2H-tungsten disulfide, B-for-W substitution (BW); HSE06 (remark: not checked against measurements); zero-phonon line energy E_ZPL for capture of an electron by the defect with charge 0: 1.25 eV; relaxation energy for electron capture in charge state 0: 0.06 eV; vertical emission energy for radiative electron capture by the 0 state: 1.19 eV; emission bandwidth at 300 K for electron capture by a center of charge 0: 0.13 eV
aqueous oxidation of the Si-Si bond of SiH2(OH)-SiH2CH3 (a cluster model of carbon-doped silicon) by H2O2, stepwise oxidation mechanism, 3 additional explicit waters, etchant concentration 1 mol/L; ωB97M-V/C-PCM//B3LYP-D4 (remark: this method missed its lab check); ΔG‡ at 25 °C (maximum rise in G from the reactants or any prior minimum): 113.6 kJ mol⁻¹; decadic logarithm of the Eyring–Polanyi rate per bond in s⁻¹ at 25 °C with etchant at 1 mol dm⁻³: -7.1
gas-phase dissociation GeCl2(NEtMe)⁻ → GeCl(NEtMe)⁻ + Cl; ωB97M-V//ωB97X-D3(BJ) (remark: not checked against measurements); dissociation energy D_0: 4.49 eV
indium in I4/mmm, body-centred tetragonal structure; r²SCAN (remark: in r2SCAN the structure is unstable, or nearly so, even before it's strained); unit-cell edge length a: 3.227 Å; unit cell dimension c: 5.043 Å [measured: a = 3.25, c = 4.95 Å (A6, body-centred tetragonal cell)]
silicon-I, complex of a substitutional B atom and an O interstitial (B_Si–Oᵢ), charge -1, C1 but nearly Cs symmetry, local vibrational mode: the 2nd highest of 5; PBEsol at r2SCAN's lattice; ω_harm (64-site cell, 1 k-point): 671 cm⁻¹
wurtzite aluminum nitride in P6₃mc, Cd-for-Al substitution (CdAl), charge-state-specific ground-state geometry; DD-r2SCAN (remark: not checked against measurements); P_min (q = 0), lowest principal value of the elastic dipole tensor Pij (P > 0 for expansion): 10.6 eV; intermediate eigenvalue of the elastic dipole tensor in charge state 0 (positive for lattice expansion): 15.8 eV; elastic dipole tensor, max. principal value (q = 0, > 0 for expansion): 15.8 eV
a single Cr adatom on Ir(111); RPBE (remark: the same calculation in r2SCAN+rVV10 missed its lab check on metal adatoms); adsorption energy relative to the free atom (negative = bound): -3.019 eV
hydroxylated α-Al2O3(0001), with 15.3 bridging OH per nm², band of the symmetric Mo-F stretch of F bonded to Mo (mixed with the Al-O stretch of OH bonded to two Al; bend of OH bonded to two Al; one mode per cell) at the reacting site after the step O-H* + MoF6 → O-MoF5* + HF, 1.4 nm² cell; rev-vdW-DF2 (remark: the product may have lower forms); mean length of the bonds involved in the stretch: 1.878 Å
isolated neutral Ni–Ni diatomic system, lowest electronic state found, relative to the separated-atom limit; scalar-relativistic LDA (remark: not checked against measurements); interaction energy at a separation of 0.6 Å: 621.9 eV; interaction energy at a separation of 0.7 Å: 351.8 eV; interaction energy at a separation of 0.8 Å: 209.7 eV; interaction energy at a separation of 0.9 Å: 123.9 eV; interaction energy at a separation of 1 Å: 72.58 eV; interaction energy at a separation of 1.1 Å: 41.47 eV
Cu₂O(100) with 5.6 bridging OH/nm² (model of native copper oxide), reaction [C6H6N]* + Hf(NMe2)4 → NMe2* + [C6H6N]Hf(NMe2)3 (Hf(NMe2)4 = tetrakis(dimethylamido)hafnium) at a full inhibitor layer of aniline (bound by aniline + OH* → C6H6N* + H2O; 4.2 per nm²), 10 Pa gas pressure, 1.43 nm² cell; transition-state theory on HSE06-D3(BJ)//r2SCAN+rVV10 (remark: not checked against measurements; a surface atom is drawn up, over an unknown barrier; an inhibitor lifts off the surface, over an unknown barrier; from a constrained structure, not a true saddle; with estimated vibrations); Arrhenius parameter Ea for the rate constant from the adsorbed state at 250 °C: 4.48 eV; decadic logarithm of the rate coefficient in s⁻¹ for reaction out of the adsorbed state at 250 °C: -33.2; log10 of the reactive sticking coefficient at 250 °C: -46.2
In-Zn-O in the amorphous phase (In:Zn at. ratio 1:3), O atom (of a hydroxyl; neighbours Zn at 2.05 Å (which has 4 O), Zn at 2.06 Å (4 O), Zn at 2.08 Å (5 O); H at 0.985 Å; 0.98 Å from the defect) at interstitial H (charge +1; as a hydroxyl; nearest metals Zn at 2.5 Å, Zn at 2.5 Å, Zn at 2.6 Å, Zn at 2.6 Å and Zn at 2.6 Å), smeared by 1 eV, energy axis anchored to the peak position measured for ZnO; r2SCAN with a full core hole (remark: not checked against measurements; a learned potential made the glass; includes a lasting rearrangement of the glass); O K-edge XANES peak height (absolute cross section, peak 1 of 2): 1.49 Mb; O K-edge XANES peak height (absolute cross section, 2nd of 2 peaks): 0.51 Mb
monoclinic (P21/c) Hf0.5Zr0.5O2 with Sc on 12.5% of the cation sites and compensating vacancies on 3.12% of the O sites, clamped to the polar phase's (001) plane at -2% biaxial strain, in its own lowest orientation, one quasi-random Hf14Zr14Sc4O62 cell; r²SCAN (remark: not checked against measurements); one third of the trace of the static dielectric tensor at fixed strain: 17.3; strain-clamped static relative permittivity normal to the film, longest cell axis out of plane and unique twofold axis in plane: 15.6; direction-averaged optical permittivity: 4.63; smallest principal value of εr^S (static): 15.0; intermediate principal value of the clamped static dielectric tensor: 18.3; largest principal static dielectric constant at fixed strain: 18.5
SnO2 (P42/mnm) with Cl on 2.08% of the O sites (1.1×10²¹ cm⁻³), periodic array of neutral dopants, at the undoped r2SCAN lattice, site symmetry mm2, no spin-orbit coupling; r²SCAN (remark: the same calculation in HSE06 missed its lab check; another form is close in energy, and other methods may prefer it); calculated Δ(EC − EV) of the pristine host with the same density n of jellium-compensated electrons: -0.007 eV; absorption-edge blueshift for the pristine host with as many added electrons and a uniform compensating background: 1.483 eV; optical effective mass of the undoped host with the same number of electrons added in a jellium background: 0.405 mₑ; unscreened ħω_p (undoped host, same electron count, jellium background): 1.98 eV
single Mg atom on freestanding monolayer h-BN with one B vacancy, at its landing site; r2SCAN+rVV10; electrons lost by Mg according to Bader charge analysis: 1.70 e; m_Hirshfeld(Mg): 0.02 Bohr magnetons; total spin moment of the cell: 1 Bohr magnetons; minimum Mg–N separation: 1.90 Å
atomic H adsorbed on Si-terminated CoSi2(111) precovered with 4.0 (Cp) per nm², 1.49 nm² cell; r2SCAN+rVV10//rev-vdW-DF2 (remark: the same calculation in rev-vdW-DF2 missed its lab check on clean surfaces); energy of formation from H₂(g): -0.58 eV
HF adsorbed on low-cristobalite SiO₂(101) with a surface NH₂ density of 4.9 nm⁻², intact molecule, surface coverage 0.61 nm^-2; RPA@PBEsol//r2SCAN+rVV10 (remark: not checked against measurements; the surface is metastable, as it has a lower form); Ead (negative values indicate attraction to the surface): -0.54 eV